| Crystal | Space group | Functional | Remark | Result |
|---|---|---|---|---|
| PtLi2Sb | F-43m | DFT (r2SCAN) | - | ratio of the second-largest to the largest principal plasma energy 1 |
| CuLi2Si | F-43m | DFT (r2SCAN) | - | ratio of the second-largest to the largest principal plasma energy 1 |
| HgBa | Pm-3m | r2SCAN+rVV10 | - | ratio of the second-largest to the largest principal plasma energy 1 |
| Cu2LiSi | Fm-3m | DFT (r2SCAN) | - | ratio of the second-largest to the largest principal plasma energy 1 |
| MgCuSn | F-43m | DFT (r2SCAN) | - | ratio of the second-largest to the largest principal plasma energy 1 |
| SnAlLi6 | P4/mmm | DFT (r2SCAN) | - | ratio of the second-largest to the largest principal plasma energy 1 |
| Y2SbO2 | I4/mmm | r2SCAN+rVV10 | - | ratio of the second-largest to the largest principal plasma energy 1 |
| Ca2N | R-3m | r2SCAN+rVV10 | - | ratio of the second-largest to the largest principal plasma energy 1 |
| Cs4MgC16 | P-3m1 | DFT (r2SCAN) | - | ratio of the second-largest to the largest principal plasma energy 1; redness minus yellowness (a* − b*) 8 |
| Ca2HgN | P-3m1 | r2SCAN+rVV10 | - | ratio of the second-largest to the largest principal plasma energy 1 |
| AcTeSe | Immm | r2SCAN+rVV10 | - | ratio of the second-largest to the largest principal plasma energy 0.23 |
| Sr4NiAu | Pmc21 | DFT (r2SCAN) | - | ratio of the second-largest to the largest principal plasma energy 0.89; mean imaginary relative permittivity ε″ due to interband transitions in the 800–2500 nm range 29.5; average C_abs/V of a small sphere in water (λ = 700–1350 nm) 8.4 μm² per μm³; average C_abs/V of a small sphere in water (λ = 400–700 nm) 44.2 μm² per μm³ |
| half-Heusler BiPtY | - | DFT (r2SCAN) | only rough, in a semimetal | ratio of the second-largest to the largest principal plasma energy 1 |
| Ta5O11 | P-4m2 | r2SCAN+rVV10 | - | ratio of the second-largest to the largest principal plasma energy 1 |
| Li2Sb | Fm-3m | DFT (r2SCAN) | - | ratio of the second-largest to the largest principal plasma energy 1 |
| GaSb2O6 | P4_2/mnm | DFT (r2SCAN) | - | ratio of the second-largest to the largest principal plasma energy 1; mean imaginary relative permittivity ε″ due to interband transitions in the 800–2500 nm range 1.0; average C_abs/V of a small sphere in water (λ = 700–1350 nm) 26.7 μm² per μm³; average C_abs/V of a small sphere in water (λ = 400–700 nm) 3.3 μm² per μm³ |
| Li3Cu2P2 | R-3m | DFT (r2SCAN) | - | ratio of the second-largest to the largest principal plasma energy 1; redness minus yellowness (a* − b*) -6 |
| YBF | Cmcm | r2SCAN+rVV10 | - | ratio of the second-largest to the largest principal plasma energy 0.53 |
| Cu8Li15Si8 | F-43m | DFT (r2SCAN) | - | ratio of the second-largest to the largest principal plasma energy 1 |
| Sc3Ti2N5 | C2/m | DFT (r2SCAN) | - | ratio of the second-largest to the largest principal plasma energy 0.97; mean imaginary relative permittivity ε″ due to interband transitions in the 800–2500 nm range 5.8; average C_abs/V of a small sphere in water (λ = 700–1350 nm) 24.7 μm² per μm³; average C_abs/V of a small sphere in water (λ = 400–700 nm) 14.0 μm² per μm³ |
| Ca2AcCu3O6 | C2/m | r2SCAN+rVV10 | - | ratio of the second-largest to the largest principal plasma energy 0.97 |
| In2NaS3 | P-3m1 | r2SCAN+rVV10 | - | ratio of the second-largest to the largest principal plasma energy 1 |
| HfBaAs2 | P6_3/mmc | r2SCAN+rVV10 | - | ratio of the second-largest to the largest principal plasma energy 0.82 |
| W2NaO6 | P4/m | DFT (r2SCAN) | - | ratio of the second-largest to the largest principal plasma energy 0.62; mean imaginary relative permittivity ε″ due to interband transitions in the 800–2500 nm range 3.1; average C_abs/V of a small sphere in water (λ = 700–1350 nm) 39.1 μm² per μm³; average C_abs/V of a small sphere in water (λ = 400–700 nm) 4.7 μm² per μm³ |